DFT results

Q: What does PBE0-D3(BJ) on r2SCAN+rVV10 geometries give for the reaction Ge-Se + H2O → Ge-OH + H-Se of one molecule with one Ge-Se bond in GeSe glass (at one 2.47 Å bond picked as typical, with the attacked Ge bonded to 2 Se and 2 Ge, and the leaving Se to 3 Ge at angles of 111° and 116° to the bond) (remark: a learned potential made the glass)?
A: The calculated band gap at Γ of the host cell before the molecule is added is 1.99 eV, the calculated supercell band gap at Γ with the unreacted molecule nearby is 1.96 eV, the calculated transition-state band gap at Γ is 2.03 eV and the calculated product-state energy gap of the cell at the Gamma point is 2.03 eV.

Task: estimate the PBE0-D3(BJ) on r2SCAN+rVV10 geometries result for the reaction Ti-O + CH3OH → Ti-OCH3 + H-O of one molecule with one Ti-O bond in amorphous TiO2 (at one 1.95 Å bond picked as typical, with the attacked Ti bonded to 6 O, and the leaving O to 3 Ti at angles of 107° and 135° to the bond) (remark: a learned potential made the glass).
Answer: calculated band gap at Γ of the host cell before the molecule is added 4.96 eV and calculated supercell band gap at Γ with the unreacted molecule nearby 4.92 eV

Task: estimate the PBE0-D3(BJ) on r2SCAN+rVV10 geometries result for the reaction La-O + HBr → La-Br + H-O of one molecule with one La-O bond in amorphous La2Si2O7 (at one 2.46 Å bond picked as typical, with the attacked La bonded to 6 O, and the leaving O to 1 Si and 2 La at angles of 120° and 132° to the bond) (remark: a learned potential made the glass).
Answer: calculated band gap at Γ of the host cell before the molecule is added 6.68 eV

Q: What does PBE0-D3(BJ) on r2SCAN+rVV10 geometries give for the reaction Al-O + CH3OH → Al-OCH3 + H-O of one molecule with one Al-O bond in LaAlO3 glass (at one 1.72 Å bond picked for a low transition state, with the attacked Al bonded to 4 O, and the leaving O to 1 Al and 2 La at angles of 103° and 143° to the bond) (remark: a learned potential made the glass)?
A: The calculated band gap at Γ of the host cell before the molecule is added is 6.04 eV and the calculated supercell band gap at Γ with the unreacted molecule nearby is 6.08 eV.